Within r²SCAN+rVV10, a surface O atom (bonded to 3 Hf, and to W of the adsorbate; 0.8 Å below the adsorbate-free surface's top heavy atom) beside the adsorbed product of the step WF6 → WF5* + F* on pristine (-111) facet of m-HfO2 (at a coverage of 0.76/nm²) (remark: the product may have lower forms) is found to have a length of the shortest oxygen–hafnium bond of 2.17 Å, a longest O–Hf bond length of 2.31 Å and an O–W bond length to the adsorbate of 2.00 Å.